First-principles data

Crystal	Symmetry	System	Functional	Remark	Result	measured
tetragonal AgCrOF₄	P4/n	-	r²SCAN	-	volume per atom 14.7 Å^3/atom	-
YInTe2	R-3m	-	r2SCAN+rVV10	-	bulk modulus K 33 GPa	-
triclinic LiMoO₂	P1̄	-	strained cells' levels (r2SCAN, without spin-orbit coupling)	-	electron DP constant 2.3 eV	-
trigonal MgAl₂SnS₅	P3̄m1	-	r2SCAN+rVV10	-	computed Kane energy at the minimum direct band gap 0.67 eV	-
In2Se3	Cm	-	HSE06	-	computed minimum direct energy gap 1.60 eV	In2Se3 (phase not stated): smallest direct gap = 1.42 eV (direct)
NaLuO2	R-3m	-	HSE06	-	computed E_g 5.49 eV	-
tetragonal Sr₄Sb₂Se	I4̄2d	-	G0W0 from r2SCAN (with r2SCAN's spin-orbit coupling added)	-	computed min. direct gap (G0W0, incl. SOC) 2.01 eV; computed direct QP gap minus fundamental QP gap (G_0W_0, SOC included) 0.00 eV	-
CdIn	I41/a	-	r²SCAN	-	volume per atom 25.6 Å^3/atom	-
tetragonal MgCdIn₂	I4/mmm	-	r2SCAN+rVV10	-	shear modulus G 10 GPa; Young's modulus 28 GPa	-
Al4Si3O12	C2/m	temperature: 300	Boltzmann equation in r2SCAN	-	average lattice thermal conductivity at 300 K from the Boltzmann transport equation with r2SCAN 29.59 W/m-K; κ_lat along the lowest-conductivity axis (T = 300 K, r²SCAN) 17.7 W/m-K; highest-to-lowest directional ratio of lattice thermal conductivity κ_l at 300 K obtained by solving the BTE with r2SCAN force constants 2.75; mean ratio of phonon line width to phonon frequency at 300 K (DFT-BTE, r2SCAN) 0.74 %; off-diagonal fraction κ_OD/κ_L at 300 K (BTE, r2SCAN) 2.34 %	-
tetragonal LiBaN	P4/nmm	-	r2SCAN+rVV10	-	volume per atom 19.8 Å^3/atom	-
rhombohedral CdGe₆Te₇	R3	-	r2SCAN+rVV10	-	shear modulus G 18 GPa; Young's modulus 46 GPa	-
cubic Ba₃Ru₄O₁₂	Im3̄m	(411) surface plane	r²SCAN	-	γ_surf 0.90 J m⁻²	-
cubic Cs₂CaCdF₆	Fm3̄m	(211) surface plane	r²SCAN	-	γ_surf 0.64 J m⁻²	-
chalcopyrite LiGaTe2	I-42d	(110) surface	r2SCAN+rVV10	-	γ_surf 0.44 J m⁻²	-
triclinic HfZrO₄	P1̄	-	r²SCAN	-	mass density 7.92 g/cc; E_hull (compound itself excluded from the hull) 0 meV per atom; cohesive energy 7.67 eV per atom	-
cubic BaCa₃Sc₂Ta₂O₁₂	Pn3̄	-	r²SCAN	-	mass density 5.89 g/cc; E_hull (compound itself excluded from the hull) 24 meV per atom; cohesive energy 6.79 eV per atom	-
rhombohedral Na₆LiSc₁₄As₇S₁₄	R3	-	r2SCAN+rVV10	-	computed E_g 0.43 eV	-
Sc5Si3N	P63/mcm	-	r²SCAN	-	E_f -1.10 eV per atom	-
orthorhombic Be₄Ti₂O₇	Cmc2₁	-	r²SCAN	-	volume per atom 8.7 Å^3/atom	-
hexagonal Er₃Ru₄Al₁₂	P6₃/mmc	(112̄0) surface plane	r²SCAN	-	γ_surf 1.74 J m⁻²	-
rhombohedral Mg₃Sc₄O₈	R3̄m	-	r²SCAN	the magnetic order is undecided	magnetic moment per atom 0.00 Bohr magnetons per atom	-
LiYSi	P63/mmc	-	PBEsol	-	magnetic moment per atom 0.00 Bohr magnetons per atom	-
orthorhombic LiSrBi	Pnma	-	r²SCAN	-	computed minimum direct energy gap 0.97 eV	-
rhombohedral BiAlO3	R3c	-	r²SCAN	-	max. k_t² 35.6 %; maximum longitudinal piezoelectric strain coefficient 70.5 pC/N; highest longitudinal piezoelectric stress constant 5.97 C m⁻²; maximum effective transverse piezoelectric coefficient e31,f 6.44 C m⁻²; maximum longitudinal piezoelectric voltage coefficient 85.1 mV m/N; highest thin-film figure of merit for energy harvesting (e31,f²/ε) 45.5 GPa	-
monoclinic Li₂Ba₃Fe₄As₆	C2/m	-	r²SCAN	-	shear modulus G 30 GPa; Young's modulus 74 GPa	-
tetragonal CdZnS₂	P4̄m2	-	r2SCAN+rVV10	-	volume per atom 22.0 Å^3/atom	-
rhombohedral Rb₄Au₇Sn₂	R3̄m	-	r²SCAN	-	E_f -0.39 eV per atom	-
tetragonal NaAgI₂	P4/mmm	element: Ag	r2SCAN+rVV10	-	lowest phonon frequency ω_min across Γ (acoustic modes excluded) and the cell-doubling q-points in vdW-inclusive r2SCAN -22 cm-1	-
orthorhombic ScGaAs₂	Cmc2₁	-	r²SCAN	-	bulk modulus K 60 GPa	-
orthorhombic Ba₂ZnAs₂	Ibam	-	r²SCAN	-	E_f -1.17 eV per atom	-
orthorhombic PbBrF	Pnma	(112) surface plane	r²SCAN	-	γ_surf 0.27 J m⁻²	-